Simulation summary

[r2SCAN] fcc Rh Σ7 (321)[-111] symmetrical tilt boundary containing Zn, Rh substitutional site, 0.5 Å off the boundary plane, 1 solute/0.81 nm² (remark: this method missed its lab check): segregation energy ΔE_seg from a bulk Rh substitutional site (negative if bound) = -0.14 eV
[RPBE] nickel at the coincidence-lattice interface of rhodium (111) with the tantalum-terminated (0001) face of WC-type TaN, area per solute 1.00 nm², supercell with 16:13 surface cells, rotation angle 13.9°, in-plane strains in TaN of 1.5% and 1.5% (remark: not checked against measurements; an idealized interface, with no sites tried inside the TaN): min E_seg vs. substitutional solute in bulk Rh (E_seg < 0: segregation favored) = -0.19 eV
[r2SCAN] Zn at the Rh(111)/α-quartz SiO2(0001) coincidence interface with O-terminated SiO2, solute replacing the most compressed Rh atom, one per 0.81 nm², 13:4 surface-cell coincidence, 13.9° rotation, strain on SiO2 -1.5% and -1.5% (remark: not checked against measurements; an idealized interface, with no sites tried inside the SiO2): segregation energy ΔE_seg from a bulk Rh substitutional site (negative if bound) = -0.47 eV
[RPBE] Ru at the coincidence interface of Rh(111) with TiN(001), one solute atom per 1.00 nm², matched at 16:11 surface cells, rotated by 4.3°, TiN strained by 2.4% and -0.8% (remark: not checked against measurements; an idealized interface, with no sites tried inside the TiN): min E_seg vs. substitutional solute in bulk Rh (E_seg < 0: segregation favored) = 0.01 eV
[r2SCAN] P at the coincidence interface of Rh(111) with bcc Ta(110), substituting on the most compressed Rh site, one solute atom per 0.75 nm², matched at 6:5 surface cells, rotated by 19.5°, Ta strained by -0.4% and -2.4% (remark: not checked against measurements; an idealized interface, with no sites tried inside the Ta): segregation energy ΔE_seg from a bulk Rh substitutional site (negative if bound) = -0.22 eV
[r2SCAN] Cr segregant at the Al-terminated Rh(111)/α-Al2O3(0001) coincidence interface, most stable interstitial site, one solute atom per 0.75 nm², matched at 3:1 surface cells, rotated by 30°, Al2O3 strained by -2.2% and -2.2% (remark: not checked against measurements; an idealized interface, with no sites tried inside the Al2O3; the cell's two interfaces act on each other across the thin layer; the host has moments that may be an artifact): segregation energy ΔE_seg from a bulk Rh substitutional site (negative if bound) = 0.87 eV